Within r²SCAN+rVV10//rev-vdW-DF2, the reaction SiH2Cl2* → SiH2Cl* + Cl* on Si-terminated Mo3Si(110) precovered with 3.0 CO per nm² (1.35 nm² cell) (remark: the same calculation in rev-vdW-DF2 missed its lab check on clean surfaces' barriers; an adsorbed state may be short-lived; it may split as it lands) is found to have an activation barrier from the adsorbed reactant of 0.31 eV.

Within r²SCAN + one-dimensional multiphonon theory with HSE06 coupling, the gallium-hydrogen pair (Ga_{As}–Hᵢ) in cubic GaAs (net spin 1 μB at charge 0 and 0 μB at charge -1) (remark: from an extrapolated curve; other routes probably dominate; such values missed their lab check badly, and real capture can be far faster) is found to have a direct multiphonon capture cross-section at 300 K (hole capture at charge -1) of 5.8e-14 cm².

Within HISS + transition-state theory with a kT/h prefactor, an O vacancy near the interface of a SiO₂ layer on the polar faces of GaN (1.1 Å into the amorphous SiO2 from interface 2, the N face, (000-1), of GaN against SiO2, total charge +1, reaction: Si-H-Si → Si-Si + H on a nearby anion) (remark: one path at one site in one model; not checked against measurements) is found to have a log10 of the zero-point-corrected forward rate per second (at 125 °C) of -12.8, a log10 of the zero-point-corrected forward rate per second (at 400 °C) of -2.0, a log10 of the zero-point-corrected reverse rate per second (at 125 °C) of -14.8 and a log10 of the zero-point-corrected reverse rate per second (at 400 °C) of -3.3.

Within r²SCAN, P on Si's site next to interstitial H in alpha-quartz SiO2 (space group P3221) (net spin 1 μB at charge +1 and 0 μB at charge 0, in a metastable form at charge +1) (remark: one charge is never the lowest (negative U); from an extrapolated curve; such values missed their lab check) is found to have a relaxation energy (charge +1, from the geometry of charge 0) of 2.36 eV.

Within HSEsol, Os on Zn's site in wurtzite ZnO (space group P63mc) (in its lowest form at each charge) (remark: not checked against measurements) is found to have a lowest principal value of the elastic dipole (positive if it expands the crystal) (charge +3, Fermi level at the valence band top) of 12.1 eV, a middle principal value of the elastic dipole (positive if it expands the crystal) (charge +3, Fermi level at the valence band top) of 19.1 eV and a highest principal value of the elastic dipole (positive if it expands the crystal) (charge +3, Fermi level at the valence band top) of 19.4 eV.

Within transition-state theory on rev-vdW-DF2//r²SCAN+rVV10, the etch step (*Si)(*SiF)2SiF + F2(g) → (*Si)(*SiF)SiF2 + *SiF2 (F2 breaking the Si-Si chain bond) on Si(110), with one F on each top Si atom (1.25 nm² cell) (remark: r2SCAN+rVV10 missed its lab check on barriers; a lower path may exist; for an etchant aimed at that atom, though a free one may go elsewhere) is found to have a log10 of the rate of crossing the barrier in s⁻¹ (from the gas at 1 Torr, per free site, 25 °C) of 3.5, a log10 of the rate of crossing the barrier in s⁻¹ (from the gas at 1 Torr, per free site, 250 °C) of 3.5, a log10 of the rate of crossing the barrier in s⁻¹ (from the gas at 1 Torr, per free site, 600 °C) of 3.6 and a log10 of the rate constant of crossing the barrier in s⁻¹ (from the adsorbed state, 25 °C) of 11.3.

the clean GaN(101̄0) surface with an adsorbed Re_5 cluster (lowest form found, unreacted with the surface) was studied in GGA-PBEsol (remark: the same calculation in r2SCAN+rVV10 missed its lab check; a larger cell may hold a lower, longer shape; the program warned about an electronic state), where its energy per atom relative to the bulk metal equals 2.86 eV and its binding energy per atom against free atoms (positive if bound) equals 5.93 eV.

Within HSE06 on r²SCAN geometries, an O atom (bonded to 3 In and 1 Zn; 2.74 Å from the defect) at interstitial H (charge +1; as a hydroxyl; nearest metals Zn at 2.4 Å, In at 2.5 Å, In at 2.6 Å, In at 2.7 Å and Zn at 2.8 Å) in amorphous In-Zn mixed oxide with a molar In-to-Zn ratio of 2:1 (remark: such values missed their lab check; a learned potential made the glass) is found to have a quadrupole coupling C_Q of ¹⁷O of 3.64 MHz.